compound	system	functional	remark	length of the new Si-N bond in the product [Å]
amorphous Si3N4, surface groups: 4.3 NH2/nm² + 4.3 NH/nm²	reaction N-H* + SiHCl3 → N-SiHCl2* + HCl, simulation cell cross-section 1.16 nm²	r2SCAN+rVV10	its edge-sharing tetrahedra may be unusually reactive; one patch of a glass that a learned potential made; the slab has a lower form	1.68